Simulation summary

| Compound | Space group | System | Theory | Remark | ∫(ρ↑ − ρ↓) dV over the atom's Voronoi cell [electrons] |
|---|---|---|---|---|---|
| monoclinic hafnium dioxide | No. 14 | complex of a C-on-O substitution and a Sn-on-Hf substitution (C_{O}–Sn_{Hf}), charge -1, spin 1/2, on the O site with 4 Hf at a mean 2.20 Å, about C1 symmetry, nucleus: Hf with 6 O at 2.05 to 2.28 Å and 1 C at 2.31 Å, 2.31 Å from the atom with the most spin | PBEsol on HSE06 geometries | this charge is never the stable one | 0.067 |
| 4H-carborundum | - | complex of a Be-on-Si substitution and a Ga-on-Si substitution (Be_{Si}–Ga_{Si}), 4H polytype, charge 0, spin 1/2, on the hexagonal site of Si and the hexagonal site of Si, about C1 symmetry, nucleus: Si with 4 C at 1.86 to 1.90 Å, 1.86 Å from the atom with the most spin | DD-PBE0 on HSE06 geometries | not fully relaxed; probably depends on the cell's size | 0.000 |